* Sr<sub>3</sub>Mg<sub>2</sub>Al<sub>4</sub>(0 1 0) surface (space group C2/m, #12), thickness t = 9.6 Å: DFT-PBEsol mean NN distance 2.937 Å, film thickness t from the outermost nuclear positions 7.392 Å, shortest interatomic distance d<sub>min</sub> 2.629 Å
* Nb3WMo2, (001) film, about 14 Å thick ({110} on the underlying cubic axes), with Ta for the outermost Mo: DFT-PBEsol mean NN distance 2.738 Å, thickness between the outermost atoms 11.38 Å, nearest-neighbour separation between a substitutional atom and the host film 2.794 Å
* CsK<sub>2</sub>AsO<sub>4</sub>(1 0 0) surface (space group I-42m, #121), thickness t = 12.7 Å: hybrid DFT (HSE06) mean NN distance 2.086 Å, film thickness t from the outermost nuclear positions 10.99 Å, shortest interatomic distance d<sub>min</sub> 1.677 Å
* CaMgPt<sub>2</sub>Al<sub>2</sub>(10-10) surface (space group P-3m1, #164), thickness t = 7.6 Å: DFT (r2SCAN) mean NN distance 2.585 Å, film thickness t from the outermost nuclear positions 6.282 Å, shortest interatomic distance d<sub>min</sub> 2.393 Å
* CdHg<sub>2</sub>ZnS<sub>4</sub>(11-20) surface (space group P3m1, #156), thickness t = 8.1 Å: hybrid DFT (HSE06) mean NN distance 2.412 Å, film thickness t from the outermost nuclear positions 6.666 Å, shortest interatomic distance d<sub>min</sub> 2.276 Å
* Ti<sub>3</sub>GaAl<sub>2</sub>, (100)-cut slab, ~8 Å slab cut parallel to {112} of the tetragonal parent structure, with Ge occupying the outermost Al sites: DFT-PBEsol mean NN distance 2.751 Å, thickness between the outermost atoms 7.054 Å, nearest-neighbour separation between a substitutional atom and the host film 2.793 Å
* Zn<sub>2</sub>In<sub>2</sub>O<sub>5</sub>(11-20) surface (space group R3m, #160), thickness t = 3.4 Å: hybrid DFT (HSE06) mean NN distance 1.970 Å, film thickness t from the outermost nuclear positions 2.119 Å, shortest interatomic distance d<sub>min</sub> 1.888 Å
* Fe<sub>3</sub>CoPt<sub>4</sub>(1 1 0) surface (space group P4/mmm, #123), thickness t = 7.6 Å: DFT (r2SCAN) mean NN distance 2.626 Å, film thickness t from the outermost nuclear positions 5.763 Å, shortest interatomic distance d<sub>min</sub> 2.600 Å
* Ca<sub>4</sub>Mg(1 0 1) surface (space group I4/m, #87), thickness t = 11.1 Å: DFT (r2SCAN) mean NN distance 3.470 Å, film thickness t from the outermost nuclear positions 10.18 Å, shortest interatomic distance d<sub>min</sub> 3.364 Å
* NbCo<sub>5</sub>(1 0 0) surface (space group Cmmm, #65), thickness t = 7.1 Å: DFT (r2SCAN) mean NN distance 2.449 Å, film thickness t from the outermost nuclear positions 5.622 Å, shortest interatomic distance d<sub>min</sub> 2.383 Å
* Cu<sub>2</sub>HgGeS<sub>3</sub>Te(0 1 0) surface (space group Cm, #8), thickness t = 7.9 Å: hybrid DFT (HSE06) mean NN distance 2.299 Å, film thickness t from the outermost nuclear positions 7.749 Å, shortest interatomic distance d<sub>min</sub> 2.156 Å
* CaPd<sub>2</sub>GeSi(1 0 0) surface (space group I4mm, #107), thickness t = 8.4 Å: DFT (r2SCAN) mean NN distance 2.524 Å, film thickness t from the outermost nuclear positions 6.775 Å, shortest interatomic distance d<sub>min</sub> 2.359 Å
* ZrPtGe(0 1 0) surface (space group Pnma, #62), thickness t = 7.9 Å: DFT (r2SCAN) mean NN distance 2.579 Å, film thickness t from the outermost nuclear positions 6.608 Å, shortest interatomic distance d<sub>min</sub> 2.446 Å
* HfTaN(1 0 0) surface (space group P4/nmm, #129), thickness t = 8.2 Å: DFT (r2SCAN) mean NN distance 2.144 Å, film thickness t from the outermost nuclear positions 6.815 Å, shortest interatomic distance d<sub>min</sub> 2.021 Å
* V<sub>8</sub>Ir(1 0 0) surface (space group I4/mmm, #139), thickness t = 13.3 Å: DFT (r2SCAN) mean NN distance 2.506 Å, film thickness t from the outermost nuclear positions 11.94 Å, shortest interatomic distance d<sub>min</sub> 2.368 Å
* Mg2Al2Se5 (space group P-3m1), sheet, 2 layers: HSE06+D3 mean NN distance 2.451 Å, thickness between the outermost atoms 28.70 Å, mean interlayer d-spacing 16.06 Å
* AgMnO<sub>2</sub>(0 1 0) surface (space group C2/m, #12), thickness t = 8.6 Å: hybrid DFT (HSE06) (remark: not the ground state) mean NN distance 1.961 Å, film thickness t from the outermost nuclear positions 7.283 Å, shortest interatomic distance d<sub>min</sub> 1.888 Å
* Sr<sub>2</sub>Ni<sub>3</sub>, (110)-cut slab, ~9 Å thick, outermost Sr replaced by Ca: DFT-PBEsol mean NN distance 2.523 Å, thickness between the outermost atoms 7.862 Å, nearest-neighbour separation between a substitutional atom and the host film 2.702 Å
* TaNbCrRu, (110)-cut slab, ~11 Å thick, outermost Cr replaced by Mn: DFT-PBEsol mean NN distance 2.578 Å, thickness between the outermost atoms 8.793 Å, nearest-neighbour separation between a substitutional atom and the host film 2.447 Å
* ordered Ta<sub>0.5</sub>Nb<sub>0.5</sub>Se<sub>4</sub>(1 0 0) surface (space group P422, #89), thickness t = 17.6 Å: DFT (r2SCAN) mean NN distance 2.570 Å, film thickness t from the outermost nuclear positions 15.78 Å, shortest interatomic distance d<sub>min</sub> 2.502 Å
* tolovkite (IrSbS) (space group P2<sub>1</sub>3, #198), (0 0 1) surface plane, thickness t = 12.1 Å: hybrid DFT (HSE06) mean NN distance 2.408 Å, film thickness t from the outermost nuclear positions 10.63 Å, shortest interatomic distance d<sub>min</sub> 2.243 Å
* KCdBiCl<sub>6</sub>(11-20) surface (space group P312, #149), thickness t = 6.9 Å: DFT (r2SCAN) mean NN distance 2.568 Å, film thickness t from the outermost nuclear positions 6.015 Å, shortest interatomic distance d<sub>min</sub> 2.381 Å
* Na<sub>2</sub>ThAs<sub>2</sub>(10-11) surface (space group P-3m1, #164), thickness t = 17.2 Å: hybrid DFT (HSE06) mean NN distance 2.862 Å, film thickness t from the outermost nuclear positions 16.43 Å, shortest interatomic distance d<sub>min</sub> 2.668 Å
* HgSb<sub>2</sub>, (110)-cut slab, ~10 Å thick, outermost Sb replaced by Bi: DFT-PBEsol mean NN distance 2.924 Å, thickness between the outermost atoms 8.356 Å, nearest-neighbour separation between a substitutional atom and the host film 2.968 Å